DFT results

With DFT-r2SCAN, we obtain for HfNiP (space group Pnma, #62) a minimum Ni–P interatomic distance of 2.28 Å and a minimum Hf–P interatomic distance of 2.65 Å.
Calculations on KNbNd2O6 (space group C2/m, #12) (T = 600 K) with DFT-r2SCAN yield a phonon thermal conductivity along the a axis of 2.3 W/(m K), a κ_L along b of 2.8 W/(m K) and a κ_lat (c axis) of 2.0 W/(m K).